Simulation summary

Within harmonic transition-state theory on RPBE//rev-vdW-DF2, the reaction Ni(Me-amd)2* → Ni(CH3NC(CH3)NCH2)(Me-amd)* + H* on Ni-terminated δ-Ni2Si(100) (axes b < a < c) (Me-amd: N,N'-dimethylacetamidinate) is found to have a base-10 logarithm of the forward reaction rate constant in s⁻¹ at 200 °C of 3.6, a base-10 logarithm of the forward reaction rate constant in s⁻¹ at 300 °C of 5.2, a base-10 logarithm of the forward reaction rate constant in s⁻¹ at 400 °C of 6.4, a log10 of the reverse rate constant in s⁻¹ at 300 °C, per site at unit coverages of 5.8 and a log₁₀ of the surface reaction probability per collision from the gas phase at 300 °C of -0.4.

Within optB88-vdW//rev-vdW-DF2, SiOC(CH3)(CHC(CH3)(O))* on Si-terminated CoSi2(111) (remark: the same calculation in rev-vdW-DF2 missed its lab check) is found to have a formation energy (gas-phase reference states: CH4, H2O, SiH4, H2) of 3.86 eV.

the gas-phase dissociative electron attachment e⁻ + Bi(SiH3)2 → Bi(SiH3) + SiH3⁻ was studied in ωB97M-V//ωB97X-D3(BJ) (remark: not checked against measurements), where its 0 K thermochemical threshold energy equals 0.59 eV.

Within ωB97M-V//ωB97X-D3(BJ), dissociative ionization of gaseous SiH2(C2H4) to SiH2⁺ + C2H4 + 2e⁻ by electron impact (remark: not checked against measurements) is found to have a 0 K thermochemical threshold energy of 10.93 eV.